r²SCAN on r²SCAN+rVV10 geometries predicts that the reaction Nb-O + H2 → Nb-H + H-O of one molecule with one Nb-O bond in Nb2O5 glass (scission of a representative 1.89 Å bond, with 7 O around the attacked niobium and 2 Nb subtending 139° at the leaving oxygen) (remark: barely checked against measurements; a learned potential made the glass; other bonds change too; probably about 0.2 eV too low, to judge by coupled cluster on molecules; the search is unsure in glasses with a metal; reducing the cations instead may be far more favourable; the attacked bond doesn't fully break) has an E(TS) − E(free molecule) − E(empty glass) of 2.01 eV and a barrier height from the molecule's lowest-energy configuration adjacent to the bond of 1.86 eV.
r2SCAN gives an In atom (bonded to 5 O; to 6 O without the defect; 2.44 Å from the defect) at an O vacancy (charge +2; the missing O was bonded to 1 In and 3 Zn; nearest metals Zn at 1.8 Å, Zn at 2.0 Å, Zn at 2.2 Å, In at 2.4 Å and Ga at 3.5 Å) in amorphous In-Ga-Zn-O (In:Ga:Zn = 1:1:4) (remark: such values missed their lab check, which had only other elements; a learned potential made the glass) an indium-115 quadrupolar coupling C_Q of -246 MHz and an electric field gradient asymmetry parameter of 0.77.
r2SCAN predicts that Se on O's site in PbZrO3 [Pbam] (on the 4f site with 2 Zr neighbours at a mean 2.05 Å) has a nearest-neighbour Se–Zr distance, charge state -4 of 2.58 Å and a Se off-site displacement, q = -4 of 0.18 Å.
rev-vdW-DF2 predicts that the band of the antisymmetric N-H stretch of NH2 bonded to N and Ru (one mode per cell) at the reacting site after the step O-Ru(EtCp)* + N2H4 → O-Ru(NHNH2)* + EtCpH (earlier: Ru(EtCp)(dmpd) binds at O-H and loses dmpd as Hdmpd; dmpd = 2,4-dimethylpentadienyl) on Q³ α-cristobalite SiO2(101) surface (4.9 SiOH nm⁻²) (supercell cross-section 1.6 nm²) (remark: the product may have lower forms) has a mean bond distance of the stretching bonds of 1.027 Å.
rev-vdW-DF2 gives an ordered monolayer of the phosphonic acid C12H27O3P (R-PO(OH)2 → RPO3* + H2, R = dodecyl) on bare Al(111) (4.15 molecules per nm², 2 per cell) (remark: this kind of calculation missed its lab check; such tilts were far too large) a mean θ_tilt (tail axis to surface normal) of 43 °.
HSE06 gives the carbon–hydrogen complex (C(i)–H(i)) in diamond (C) (total spin moment of 0 μB in the +1 charge state and 1 μB in the 0 charge state) a ΔQ in the one-dimensional configuration coordinate diagram (+1/0) of 0.34 amu^½ Å and a largest single-atom relaxation between charge states +1 and 0 of 0.03 Å.
ωB97X-D3(BJ) gives the gas-phase proton-transfer reaction Ga(C2H5)3 + HBr → Ga(C2H5)2Br + C2H6 an entropy change of the reaction at 298 K and 1 bar of 1.7 J/(mol K) and a reaction zero-point energy change ΔE_ZPE of 15.1 kJ mol⁻¹.
HSE06 on r²SCAN+rVV10 geometries predicts that non-polar orthorhombic HfO2 (space group Pbcn) doped with 6.25 cat.% Sn (epitaxially strained to the (111) plane of the polar phase at +2% biaxial strain, in its own lowest-energy orientation, single Hf30Sn2O64 SQS) (remark: not checked against measurements) has a calculated bandgap (counting any defect levels) of 6.2 eV.
transition-state theory with Eckart tunneling on r²SCAN-D4//ωB97X-D3(BJ) predicts that the gas-phase abstraction Ru(acac)2(CO)2 + OH → Ru(CH3C(O)CHC(CH2)O)(acac)(CO)2 + H2O (acac: acetylacetonate) (remark: not checked against measurements; overstated, as the saddle lies below the reactants) has a log10 of the bimolecular rate constant in cm³/(molecule·s) at 100 °C (high-pressure limit) of -9.4, a log10 of the bimolecular rate constant in cm³/(molecule·s) at 200 °C (high-pressure limit) of -10.0, a log10 of the bimolecular rate constant in cm³/(molecule·s) at 300 °C (high-pressure limit) of -10.5 and a log10 of the bimolecular rate constant in cm³/(molecule·s) at 400 °C (high-pressure limit) of -10.9.
HSE06 ΔSCF on r²SCAN+rVV10 geometries predicts that a V atom (in C6H14O3V; bonded to 3 O, and to Si of the surface) of the adsorbed product of the step Si-H* + VO(OiPr)3 → Si-VO(OiPr)2* + iPrOH on Si(100)-(2×1):H with H–Si–Si–H dimers (surface concentration Γ = 0.85 nm⁻²) (remark: not checked against measurements; the product may have lower forms; less sure, as electrons probably drifted into a level that the hole pulls down; less sure for a transition metal in a compound) has a core-level V 2p3/2 binding-energy shift (relative to V bonded to 4 O in gaseous VO(OiPr)3) of -2.40 eV.
r²SCAN+rVV10 on rescaled rev-vdW-DF2 geometries gives Zr_Ta in ε-TaN(10-11) (N termination, site depth 3.3 Å) (remark: the same calculation in rev-vdW-DF2 missed its lab check on pure metals) an energy to replace one tantalum atom with zirconium using the elemental solids as reservoirs of -0.59 eV.
LDA gives α-In2Se3-structured In2Te3 bilayer, back to back with the fourfold sides outermost, AbBcA BaCcB → AbBcA CbAaC sliding (site order: bottom to top, uppercase = anion) (remark: not checked against measurements) a monolayer C11^2D of 58.1 N/m and a monolayer C12^2D of 25.3 N/m.
HSE06 on r²SCAN+rVV10 geometries gives 5-layer MoSe2 in AbA BcB CaC BcB CaC stacking (site order: bottom to top, uppercase = anion) (remark: not checked against measurements) an average electrostatic potential at the atoms of layer 2 relative to those of layer 1 (layers numbered from the bottom) of -38.6 mV, an average electrostatic potential at the atoms of layer 3 relative to those of layer 2 (layers numbered from the bottom) of -46.2 mV, an average electrostatic potential at the atoms of layer 4 relative to those of layer 3 (layers numbered from the bottom) of 44.8 mV and an average electrostatic potential at the atoms of layer 5 relative to those of layer 4 (layers numbered from the bottom) of -53.1 mV.
LAK on r²SCAN geometries gives an O atom (bonded to 2 In and 2 Zn at 1.98 to 2.35 Å) in amorphous In-Ga-Zn-O (In:Ga:Zn = 2:1:3) (quenched structure 7, no defects) (remark: such values missed their lab check; a learned potential made the glass) a ¹⁷O NMR quadrupolar coupling parameter C_Q of 2.11 MHz.
LAK on r²SCAN geometries gives ZnTe (space group F-43m) doped with I to 1.1×10²¹ cm⁻³ (6.25% substitution of Te) (periodically arranged neutral impurities, cell dimensions from r2SCAN+rVV10 for the undoped crystal, no spin-orbit interaction) (remark: not checked against measurements) a Fermi level relative to the conduction band minimum in the rigid-band model of the undoped host with the same number of electrons of 0.572 eV and a density of states at E_F with the host bands unperturbed and E_F shifted to give the same electron concentration of 8.3e+21 per eV per cm³.
rev-vdW-DF2 predicts that the band of the symmetric Rh-C stretch of CH3 bonded to two Rh (one mode per cell) at the reacting site before the step Me* + H* → CH4 (earlier: CH4 dissociates at a bond to H) on pristine Rh(111) (supercell cross-section 1.0 nm²) (remark: not checked against measurements) has an infrared intensity per cell for polarization perpendicular to the surface of 0.4 km/mol.
RPBE//rev-vdW-DF2 gives SiHCl3 adsorbed on the mixed cobalt/silicon-terminated (100) face of CoSi already covered with 4.3 PF3 species per square nanometer (cell cross-section 1.17 nm^2) (remark: the same calculation in rev-vdW-DF2 missed its lab check on clean surfaces; an adsorbed state may be short-lived; a pose with a barely broken bond is lower; it may split as it lands; it binds differently on the clean surface) an adsorption energy difference from the bare surface (positive if weaker) of 0.37 eV.
PBE0-D3(BJ)/SMD//B3LYP-D4 gives the wet-chemical oxidation of the Si-Ge bond in SiGe (Si(OH)3-GeH3 cluster) by F⁻-containing aqueous H2O2 (3 explicit H2O added, c(etchant) = 1 mol/L, etchant parts already associated, alternative path other than the lowest, multistep oxidation) (remark: this method missed its lab check; ωB97M-V's barriers for Ge and SiGe are far above those from measured etch rates) a Δ‡G at 25 °C (greatest increase from the reactants or any preceding local minimum) of 62.5 kJ mol⁻¹.
HSE06 gives the gallium–sulfur complex (Ga(Al)–S(N)) in wurtzite AlN (charge 0, spin 1/2, about Cs symmetry, nucleus: N with 3 Al at 1.86 to 1.88 Å and 1 Ga at 1.97 Å, 1.97 Å from the atom with the most spin) a ¹⁴N isotropic hyperfine coupling constant of 39.2 MHz, a dipolar hyperfine coupling T of ¹⁴N (A∥ = A_iso + 2T) of 2.72 MHz, an e²Qq/h (¹⁴N) of 0.95 MHz, an asymmetry parameter η of 0.36, a Voronoi spin population of the atom of 0.066 electrons and a site-projected net spin of s character (PAW sphere) of 0.013 electrons.
ωB97M-V//ωB97X-D3(BJ) predicts that the gas-phase proton-transfer reaction SiHI2N(CH3)2 + HI → SiI3N(CH3)2 + H2 has a ratio of the Eckart tunneling-corrected to the uncorrected rate constant for the highest TS at 100 °C of 1.4, a ratio of the Eckart tunneling-corrected to the uncorrected rate constant for the highest TS at 200 °C of 1.2, a ratio of the Eckart tunneling-corrected to the uncorrected rate constant for the highest TS at 300 °C of 1.1 and a ratio of the Eckart tunneling-corrected to the uncorrected rate constant for the highest TS at 400 °C of 1.1.
r²SCAN+rVV10 gives an isolated Cu adatom at the B-type step (triangular microfacet) on Ni(111) an adatom energy at the step bottom relative to the terrace of -0.708 eV.
HSE06 gives an O vacancy near the interface of monoclinic ZrO2(001) on amorphous SiO2 (2.6 Å into the monoclinic ZrO2 from interface 2, at a site bonded to 4 Zr) (remark: one site in one model; this method missed its lab check) an effective U for charge state +1 of 0.17 eV.
TASK predicts that O_i point defect near the interface of a-SiO2 on a-InGaZnO4 (1.8 Å into the amorphous InGaZnO4 from interface 1, bonded to 1 In + 1 Si + 1 Zn at charge +2, bonded to 1 In + 1 Si + 1 Zn at charge -2) (remark: one site in one model; shallow levels aren't counted; includes a wider rearrangement of the stack; the defect moves or rebonds away from this site; its depth differs with its charge) has a stable charge state at the VBM of amorphous InGaZnO4 of 2 e and an equilibrium defect charge in the n-type limit, E_F = E_C of amorphous InGaZnO4 of -2 e.
DD-r²SCAN gives a substitutional platinum impurity at the magnesium site in rocksalt MgO (total spin moment of 1 μB in the -1 charge state and 0 μB in the -2 charge state) a (−1/−2) level relative to the valence band maximum of 6.69 eV and a (−1/−2) level's depth below the conduction band minimum of 1.94 eV.
HSE06 predicts that the germanium–zinc complex (Ge(Al)–Zn(Al)) in sapphire (Al2O3) (charge +1, spin 1/2, about C1 symmetry, nucleus: O with 4 Al at 1.86 to 1.98 Å, 4.62 Å from the atom with the most spin) has an oxygen-17 hyperfine interaction tensor eigenvalue closest to zero of 1.53 MHz, a principal component of A(¹⁷O) with the second-largest magnitude of 1.55 MHz, a ¹⁷O A-tensor eigenvalue of largest magnitude of -13.3 MHz and a core spin-polarisation contribution to A_iso(¹⁷O) of 4.06 MHz.
HSE06-D3(BJ)//r²SCAN+rVV10 gives the etch step (*N)(*O)2Si(NH2) + HF(g) + HF(g) → (*N)(*O)2SiF + HF(g) + NH3(g) (HF replacing NH2, with a second HF as the proton's relay) on amorphous Si2N2O with 1.7 × 10¹⁴ NH2/cm², 3.4 × 10¹⁴ OH/cm² and 3.4 × 10¹⁴ NH/cm² (attack on the 1.71 Å bond of the Si with pre-reaction bonds to O (1.63, 1.64 Å) and N (1.71, 1.72 Å), in a cell of 1.18 nm²) (remark: r2SCAN+rVV10 missed its lab check on barriers; a higher saddle may lie on the way; its edge-sharing tetrahedra may be unusually reactive; one patch of a glass that a learned potential made; one site of one small amorphous model; the saddle covers only a later part of the step; the surface is metastable, as it has a lower form) a barrier height ΔE‡ above the adsorbed pre-reaction complex of 0.44 eV, a transition-state energy minus the sum of the isolated reactant energies of -1.19 eV and an overall energy barrier (largest increase from any state to a subsequent one, including desorption) of 1.08 eV.
r²SCAN+rVV10 predicts that the etch step (*Ge)3GeF + H2O(g) + H2O(g) → (*Ge)3Ge(OH) + HF(g) + H2O(g) (H2O replacing F, with a second H2O as the proton's relay) on Ge(111) with one F on each top Ge atom (1.25 nm^2 surface supercell) has a d_Ge-O (new bond, product) of 1.77 Å.
PBEsol + non-self-consistent spin-orbit coupling on rescaled r²SCAN geometries predicts that a freestanding 0.4 nm thick membrane with (001) surface orientation, made of tetragonal Pt2Si [I4/mmm] (3 atomic layers, Si-terminated on both sides, T = 300 K, transport along [110]) (remark: not checked against measurements) has a width-normalised Sharvin conductance G_Sh/W of 1.51 G₀/nm, a ballistic conductance per unit area of 0.295 ×10¹⁵ S/m², a bulk-normalized ballistic conductance per area of 0.573 and a fraction of bulk conductivity at the same constant scattering time of 0.392.
ωB97X-D3(BJ) gives the gas-phase protolysis RuCp2 + HBr → RuCpBr + CpH a distance between the newly bonded Ru and Br atoms in the first product of 2.38 Å, a Mayer bond order of the first product's new ruthenium–bromine bond of 0.90, a Hirshfeld charge of Ru in the first product of 0.30 e, a H-C distance (new bond, second product) of 1.11 Å and a Mayer bond order of the second product's new hydrogen–carbon bond of 0.92.
r²SCAN on r²SCAN+rVV10 geometries predicts that a C atom (bonded to 3 H and Al; C-Al 1.97 Å) of intact adsorbed AlMe2Cl on hydroxylated monoclinic ZrO2(-111), with 4.5 bridging OH per nm² (coverage 0.75 per nm²) (remark: partly dissociated, with a bond stretched by over 18%; a bond of the surface opens) has a ground-state q_Bader(C) of -0.68 e, a final-state Bader charge of C, including the core-hole charge of -1.35 e and a gain in QTAIM electron population of the adsorbate due to the core hole (exaggerates the charge transfer) of 0.13.
harmonic transition-state theory on RPBE//rev-vdW-DF2 predicts that breakdown of HCOOH* into HCO* and OH* on an Ir(211) surface carrying a preadsorbed F layer of 12.8 atoms per nm² (cell cross-section 1.09 nm^2) (remark: the layer rearranges into a higher form than its reference, and a lower one may exist; the barrier may be too high, as the path starts above the reactants' lowest state) has a log10 of the backward rate constant in site⁻¹ s⁻¹ at 300 °C and unit coverages of 5.8.
r²SCAN+rVV10 predicts that the reaction La(Me2amd)* + Cl* + H(Me2amd)(g) → La(Me2amd)2* + HCl(g) (Me2amd = N,N'-dimethylacetamidinate) at a top La atom (originally bonded to 8 Cl) on LaCl3 (10-10) (1.96 nm^2 surface supercell) (remark: not checked against measurements) has a ΔE_rxn for the ligand-uptake step of 0.53 eV.